Simulation summary

With r2SCAN+rVV10, we obtain for lithium metaborate dihydrate in P2, #3 a depth of the polar well of 202.2 meV per atom and a barrier to reversing the polarisation of 202.2 meV per atom.